monoclinic CdHgZn2S4 (Cm) was studied in PBE+D3, where its reciprocal of the direction-averaged inverse hole effective mass equals 0.337 m0.
A two-dimensional (2D) nanosheet of monoclinic SnGeBi4Te8 (C2/m) (1 layer) was studied in PW91, where its reciprocal of the direction-averaged inverse hole effective mass equals 0.605 m0.